Computed values

Crystal & Case & Functional & Electronic density of states near the Fermi level (within about 0.4 eV) [states/eV per atom] \\
\hline
fluorite-type CoSi$_{2}$ & substitutional Rh on the Si site, sublattice concentration 1/16 & r2SCAN+SOC & 0.334 \\